Computed values

When Ti2SiGeO8 (space group Immm) is calculated with DFT-r2SCAN, the lattice constant a is 5.688 Å, the lattice constant b is 6.306 Å, the lattice constant c is 6.344 Å, the density is 4.735 g/cm³, the mean distance to the nearest neighbour is 1.842 Å and the shortest distance from Ge to its first shell of neighbours is 1.875 Å.